Within PET-MAD-S 1.6 (machine-learned potential), NbTiCSi [R3m] (remark: without LO-TO splitting) is found to have a highest zone-center phonon of 639 cm-1. Within PET-OMAD-S (machine-learned potential), ScGaV$_{2}$O$_{8}$ [P$\bar{1}$] (remark: without LO-TO splitting) is found to have a highest zone-center phonon of 842 cm-1. Within PBEsol, PbInAsSe [R3m] (remark: without LO-TO splitting) is found to have a highest zone-center phonon of 199 cm-1. Within PET-MAD-S 1.6 (machine-learned potential), AlB2-type TaB$_{2}$ [P6/mmm] (+2.4% uniaxial strain along [11-20]) (remark: without LO-TO splitting) is found to have a highest zone-center phonon of 835 cm-1. Within Stillinger-Weber (force field), Hg3SeTe2 [I-4m2] (remark: without LO-TO splitting) is found to have a highest zone-center phonon of 203 cm-1. PbSi$_{5}$CGe$_{5}$ [P3m1] was studied in PET-OMAD-S (machine-learned potential) (remark: doubtful: it relaxed to a cell whose proportions differ from the given one's by over 8%; without LO-TO splitting), where its highest zone-center phonon equals 720 cm-1. FeCo3Ni3 [I4mm] was studied in r2SCAN (remark: without LO-TO splitting), where its highest zone-center phonon equals 304 cm-1. BaLa5Se8 [I-4] was studied in PBEsol (remark: without LO-TO splitting), where its highest zone-center phonon equals 169 cm-1.